Calculated properties

When an isolated pair of neutral Kr and Te atoms (lowest electronic state found, head-on collision, by centre-of-mass energy) is calculated with scalar-relativistic MP2 (remark: not checked against measurements), the distance of closest approach at 1 eV is 2.680 Å, the distance of closest approach at 3 eV is 2.170 Å, the distance of closest approach at 10 eV is 1.837 Å, the distance of closest approach at 30 eV is 1.547 Å, the distance of closest approach at 100 eV is 1.223 Å and the distance of closest approach at 300 eV is 0.943 Å.
When an isolated neutral Sn–Sb atom pair (lowest electronic state found, head-on collision, by centre-of-mass energy) is calculated with scalar-relativistic LDA (remark: not checked against measurements), the distance of closest approach at 1000 eV is 0.730 Å and the distance of closest approach at 3000 eV is 0.528 Å.